With r2SCAN with spin–orbit coupling, we obtain for BaCu$_4$As$_2$ in R$\bar{3}$m, No. 166 (remark: The undoped crystal's own electrons and holes change the coefficient by 10 μV/K or more up to 10²¹ per cm³ at 300 K, up to 10²¹ at 600 K and up to 10²¹ at 900 K, and the second set's often at heavier doping and lower temperature too. Those values, of which some even have their sign reversed, hang on the overlap, and on giving electrons and holes the same relaxation time. r2SCAN can close a real gap) a undoped Seebeck coefficient (a, 300 K) of 1 μV/K and a undoped Seebeck coefficient (a, 600 K) of 7 μV/K.
Calculations on CuInS$_2$ in R3m, No. 160 with HSE06 with spin–orbit coupling yield a undoped Seebeck coefficient (300 K) of -46 μV/K, a undoped Seebeck coefficient (600 K) of -36 μV/K and a undoped Seebeck coefficient (900 K) of -29 μV/K.
Calculations on Ta$_2$NiSe$_7$ in C2/m, No. 12 with r2SCAN with spin–orbit coupling (remark: The undoped crystal's own electrons and holes change the coefficient by 10 μV/K or more up to 10²⁰ per cm³ at 300 K, up to 10²¹ at 600 K and up to 10²¹ at 900 K, and the second set's often at heavier doping and lower temperature too. Those values, of which some even have their sign reversed, hang on the overlap, and on giving electrons and holes the same relaxation time. r2SCAN can close a real gap. HSE06 gives these bands no gap) yield a undoped Seebeck coefficient (600 K) of 2 μV/K and a undoped Seebeck coefficient (900 K) of 6 μV/K.
With HSE06 with spin–orbit coupling, we obtain for BiInS$_3$ in Pnma, No. 62 a undoped Seebeck coefficient (a, 900 K) of -517 μV/K, a undoped Seebeck coefficient (b, 900 K) of -708 μV/K and a undoped Seebeck coefficient (c, 900 K) of -255 μV/K.
With r2SCAN with spin–orbit coupling, we obtain for ordered Ba$_{1.5}$Sr$_{0.5}$Sn in Ibam, No. 72 (remark: The undoped crystal's own electrons and holes change the coefficient by 10 μV/K or more up to 10¹⁸ per cm³ at 300 K, up to 10¹⁹ at 600 K and up to 10²⁰ at 900 K, and the second set's often at heavier doping and lower temperature too. Those values hang on the gap, and on giving electrons and holes the same relaxation time. r2SCAN usually makes a gap too narrow) a undoped Seebeck coefficient (b, 300 K) of -70 μV/K and a undoped Seebeck coefficient (b, 900 K) of -254 μV/K.
With r2SCAN with spin–orbit coupling, we obtain for Bi$_3$SbSe$_6$ in P2$_1$/m, No. 11 (remark: The undoped crystal's own electrons and holes change the coefficient by 10 μV/K or more up to 10¹⁸ per cm³ at 600 K and up to 10¹⁹ at 900 K, and the second set's often at heavier doping and lower temperature too. Those values, of which some even have their sign reversed, hang on the gap, and on giving electrons and holes the same relaxation time. r2SCAN usually makes a gap too narrow. HSE06 gives these bands a gap of 0.86 eV) a undoped Seebeck coefficient (best conducting, 300 K) of -694 μV/K and a undoped Seebeck coefficient (second, 300 K) of -574 μV/K.
With HSE06 with spin–orbit coupling, we obtain for Ge$_7$Si$_{25}$ in P1, No. 1 a undoped Seebeck coefficient (600 K) of 22 μV/K and a undoped Seebeck coefficient (900 K) of 23 μV/K.
Calculations on Cu$_2$HgGeTe$_2$S$_2$ in Fmm2, No. 42 with HSE06 with spin–orbit coupling yield a undoped Seebeck coefficient (c, 300 K) of -280 μV/K, a undoped Seebeck coefficient (c, 600 K) of -206 μV/K and a undoped Seebeck coefficient (c, 900 K) of -185 μV/K.
With r2SCAN with spin–orbit coupling, we obtain for AgZn$_2$F$_5$ in Cmcm, No. 63 a undoped Seebeck coefficient (a, 900 K) of -554 μV/K, a undoped Seebeck coefficient (b, 900 K) of -1049 μV/K and a undoped Seebeck coefficient (c, 900 K) of -1032 μV/K.
With r2SCAN with spin–orbit coupling, we obtain for 2H-LiNbS2 in P63/mmc (remark: The undoped crystal's own electrons and holes change the coefficient by 10 μV/K or more up to 10¹⁸ per cm³ at 900 K, and the second set's often at heavier doping and lower temperature too. Those values hang on the gap, and on giving electrons and holes the same relaxation time. r2SCAN usually makes a gap too narrow. HSE06 gives these bands a gap of 1.14 eV) a undoped Seebeck coefficient (600 K) of -19 μV/K and a undoped Seebeck coefficient (900 K) of -6 μV/K.
With r2SCAN with spin–orbit coupling, we obtain for SiTe in Cm, No. 8 (remark: The undoped crystal's own electrons and holes change the coefficient by 10 μV/K or more up to 10¹⁸ per cm³ at 600 K and up to 10¹⁹ at 900 K, and the second set's often at heavier doping and lower temperature too. Those values, of which some even have their sign reversed, hang on the gap, and on giving electrons and holes the same relaxation time. r2SCAN usually makes a gap too narrow. HSE06 gives these bands a gap of 0.92 eV) a undoped Seebeck coefficient (300 K) of -94 μV/K.
Calculations on Cu2MgSn3S8 in R-3m with HSE06 with spin–orbit coupling yield a undoped Seebeck coefficient (a, 900 K) of -335 μV/K and a undoped Seebeck coefficient (c, 900 K) of -512 μV/K.